r2SCAN+rVV10 predicts that WF$_6$ adsorbed on the clean NiSi(010) surface, indexed in the Pnma setting with b shortest (molecular adsorption, coverage 0.89 nm⁻²) (remark: partly dissociated, with a bond stretched by over 18%; the thin slab distorts; the surface is metastable, as it has a lower form; at best metastable, as a reacted form is lower in r2SCAN+rVV10) has a surface distortion energy of 0.16 eV, an adsorbate deformation energy of 3.70 eV, an interaction energy of the strained adsorbate and surface in the distortion/interaction analysis of -5.15 eV and a nonlocal dispersion component of E$_{ads}$ of -0.41 eV.